Calculated properties

AgAu2Zn3 (Cmmm, orthorhombic) was studied in r²SCAN, where its CIE 1976 lightness equals 87, its CIELAB a* equals 3, its b* value equals 6 and its CIELAB chroma C* equals 7.